First-principles data

- hexagonal ScZrSnN [#187]: MACE-MPA-0 (machine-learned potential) C44 76.80 GPa, ν_VRH 0.263, polycrystalline longitudinal elastic wave velocity vl 5.976 km s⁻¹, isotropic aggregate VS 3.390 km s⁻¹, θD from the mean sound velocity 434.0 K
- trigonal InGaN2 [#156]: PET-OMAD-S (machine-learned potential) C44 55.71 GPa, ν_VRH 0.304, hardness (Vickers, empirical estimate) 10.16 GPa, polycrystalline longitudinal elastic wave velocity vl 6.033 km s⁻¹, isotropic aggregate VS 3.200 km s⁻¹, θD from the mean sound velocity 447.9 K
- Sc2BiS [R-3m]: MACE-MPA-0 (machine-learned potential) C44 55.44 GPa, ν_VRH 0.293, polycrystalline longitudinal elastic wave velocity vl 4.461 km s⁻¹, isotropic aggregate VS 2.415 km s⁻¹, θD from the mean sound velocity 286.7 K
- Li2HgSiSe4 [I-42m]: MACE-MPA-0 (machine-learned potential) C44 17.65 GPa, ν_VRH 0.293, polycrystalline longitudinal elastic wave velocity vl 3.300 km s⁻¹, isotropic aggregate VS 1.785 km s⁻¹, θD from the mean sound velocity 203.6 K
- hexagonal Ag2Pb3 [#194]: PET-OMAD-S (machine-learned potential) C44 14.36 GPa, ν_VRH 0.411, polycrystalline longitudinal elastic wave velocity vl 2.459 km s⁻¹, isotropic aggregate VS 0.957 km s⁻¹, θD from the mean sound velocity 108.7 K
- rhombohedral Nb2Mo3 [#166]: MACE-MPA-0 (machine-learned potential) C44 129.2 GPa, ν_VRH 0.351, polycrystalline longitudinal elastic wave velocity vl 6.427 km s⁻¹, isotropic aggregate VS 3.080 km s⁻¹, θD from the mean sound velocity 404.2 K; vs measured: Nb0.4Mo0.6 (alloy, bcc, Im-3m): Debye temperature 429.4 K (calorimetric)
- Pt3AuCd4 [P4/mmm]: PET-OMAD-S (machine-learned potential) C44 52.54 GPa, ν_VRH 0.367, polycrystalline longitudinal elastic wave velocity vl 3.634 km s⁻¹, isotropic aggregate VS 1.667 km s⁻¹, θD from the mean sound velocity 217.4 K
- tetragonal Rh5Ni [#123]: PET-OMat-S (machine-learned potential) C44 163.6 GPa, ν_VRH 0.269, polycrystalline longitudinal elastic wave velocity vl 5.882 km s⁻¹, isotropic aggregate VS 3.307 km s⁻¹, θD from the mean sound velocity 459.8 K
- tetragonal Fe4Pd3 [#139]: EAM (force field) C44 91.48 GPa, ν_VRH 0.388, polycrystalline longitudinal elastic wave velocity vl 4.550 km s⁻¹, isotropic aggregate VS 1.948 km s⁻¹, θD from the mean sound velocity 278.2 K
- rhombohedral YGaCl6 [#148]: SevenNet-0 (machine-learned potential) C44 22.62 GPa, ν_VRH 0.173, polycrystalline longitudinal elastic wave velocity vl 3.683 km s⁻¹, isotropic aggregate VS 2.316 km s⁻¹, θD from the mean sound velocity 255.8 K
- tetragonal TiCo4Al5 [#123]: MACE-MPA-0 (machine-learned potential) C44 136.6 GPa, ν_VRH 0.258, polycrystalline longitudinal elastic wave velocity vl 7.483 km s⁻¹, isotropic aggregate VS 4.274 km s⁻¹, θD from the mean sound velocity 609.8 K
- hexagonal NbPd3Ge2 [#194]: MACE-MPA-0 (machine-learned potential) C44 32.29 GPa, ν_VRH 0.415, polycrystalline longitudinal elastic wave velocity vl 4.448 km s⁻¹, isotropic aggregate VS 1.693 km s⁻¹, θD from the mean sound velocity 230.4 K
- tetragonal Mn2HgS2Te [#119]: PET-OMat-S (machine-learned potential) (remark: not the ground state) C44 17.93 GPa, ν_VRH 0.381, polycrystalline longitudinal elastic wave velocity vl 3.397 km s⁻¹, isotropic aggregate VS 1.491 km s⁻¹, θD from the mean sound velocity 167.7 K
- tetragonal AlW7 [#123]: GFN1-xTB (tight binding) C44 153.3 GPa, ν_VRH 0.315, polycrystalline longitudinal elastic wave velocity vl 4.924 km s⁻¹, isotropic aggregate VS 2.559 km s⁻¹, θD from the mean sound velocity 334.4 K
- hexagonal YCoGe [#194]: MACE-MPA-0 (machine-learned potential) C44 59.93 GPa, ν_VRH 0.298, polycrystalline longitudinal elastic wave velocity vl 4.674 km s⁻¹, isotropic aggregate VS 2.505 km s⁻¹, θD from the mean sound velocity 316.1 K
- Cu6BiSn [P-6m2]: SevenNet-l3i5 (machine-learned potential) C44 28.79 GPa, ν_VRH 0.439
- trigonal MgHg5S3Te3 [#156]: r2SCAN meta-GGA C44 10.05 GPa, ν_VRH 0.380, polycrystalline longitudinal elastic wave velocity vl 3.010 km s⁻¹, isotropic aggregate VS 1.323 km s⁻¹, θD from the mean sound velocity 142.6 K
- tetragonal Co2PtNi2Al5 [#99]: SevenNet-l3i5 (machine-learned potential) C44 70.06 GPa, ν_VRH 0.375, polycrystalline longitudinal elastic wave velocity vl 5.532 km s⁻¹, isotropic aggregate VS 2.476 km s⁻¹, θD from the mean sound velocity 358.6 K
- RuGe4 [P3121]: r2SCAN meta-GGA C44 57.31 GPa, ν_VRH 0.326, polycrystalline longitudinal elastic wave velocity vl 4.750 km s⁻¹, isotropic aggregate VS 2.416 km s⁻¹, θD from the mean sound velocity 311.1 K
- hexagonal ZnZrPd2 [#194]: PET-OMAD-S (machine-learned potential) C44 31.33 GPa, ν_VRH 0.367, polycrystalline longitudinal elastic wave velocity vl 4.642 km s⁻¹, isotropic aggregate VS 2.130 km s⁻¹, θD from the mean sound velocity 280.1 K
- trigonal RbNaIrF6 [#149]: r2SCAN meta-GGA C44 13.53 GPa, maximum site-projected spin moment 0.610 Bohr magnetons, ν_VRH 0.360, polycrystalline longitudinal elastic wave velocity vl 2.887 km s⁻¹, isotropic aggregate VS 1.351 km s⁻¹, θD from the mean sound velocity 171.4 K
- Ta2CoSi2 [P4/mbm]: PET-OMat-S (machine-learned potential) C44 125.4 GPa, ν_VRH 0.263, polycrystalline longitudinal elastic wave velocity vl 5.673 km s⁻¹, isotropic aggregate VS 3.217 km s⁻¹, θD from the mean sound velocity 439.6 K
- cubic TiCu3 [#221]: DFT (PBEsol) C44 65.68 GPa, maximum site-projected spin moment 0.597 Bohr magnetons, ν_VRH 0.389
- IrPd5Si3 [I-4m2]: PET-OMat-S (machine-learned potential) C44 44.63 GPa, ν_VRH 0.348, polycrystalline longitudinal elastic wave velocity vl 4.993 km s⁻¹, isotropic aggregate VS 2.409 km s⁻¹, θD from the mean sound velocity 323.4 K
- rhombohedral Cd4Be3S6Se [#160]: PET-OMat-S+D3(BJ) (machine-learned potential) C44 18.28 GPa, ν_VRH 0.344, polycrystalline longitudinal elastic wave velocity vl 4.673 km s⁻¹, isotropic aggregate VS 2.276 km s⁻¹, θD from the mean sound velocity 278.6 K
- Ag2Cu5 [I4/mmm], started as I4/mmm: SevenNet-l3i5 (machine-learned potential) C44 57.48 GPa, ν_VRH 0.401, polycrystalline longitudinal elastic wave velocity vl 4.012 km s⁻¹, isotropic aggregate VS 1.632 km s⁻¹, θD from the mean sound velocity 230.4 K
- tetragonal HfW3N2 [#99]: PET-OMat-S (machine-learned potential) C44 121.6 GPa, ν_VRH 0.301, polycrystalline longitudinal elastic wave velocity vl 5.318 km s⁻¹, isotropic aggregate VS 2.838 km s⁻¹, θD from the mean sound velocity 403.8 K
- CaNi3Si2 [P6/mmm]: SevenNet-l3i5 (machine-learned potential) C44 78.35 GPa, ν_VRH 0.278, polycrystalline longitudinal elastic wave velocity vl 6.335 km s⁻¹, isotropic aggregate VS 3.515 km s⁻¹, θD from the mean sound velocity 483.2 K
- Hf2GaN [P63/mmc]: PET-OMat-S (machine-learned potential) C44 110.2 GPa, ν_VRH 0.246, polycrystalline longitudinal elastic wave velocity vl 4.889 km s⁻¹, isotropic aggregate VS 2.836 km s⁻¹, θD from the mean sound velocity 375.1 K
- rhombohedral LiAg2BiCl6 [#146]: PET-MAD-S 1.6 (machine-learned potential) C44 8.10 GPa, ν_VRH 0.386, polycrystalline longitudinal elastic wave velocity vl 3.084 km s⁻¹, isotropic aggregate VS 1.331 km s⁻¹, θD from the mean sound velocity 154.2 K
- trigonal NaAlS2 [#164]: SevenNet-0+D3(BJ) (machine-learned potential) C44 27.46 GPa, ν_VRH 0.264, polycrystalline longitudinal elastic wave velocity vl 6.477 km s⁻¹, isotropic aggregate VS 3.670 km s⁻¹, θD from the mean sound velocity 469.0 K
- rhombohedral Zn7S2Se2Te3 [#160]: PET-OMat-S+D3(BJ) (machine-learned potential) C44 21.65 GPa, ν_VRH 0.306, polycrystalline longitudinal elastic wave velocity vl 4.167 km s⁻¹, isotropic aggregate VS 2.204 km s⁻¹, θD from the mean sound velocity 254.1 K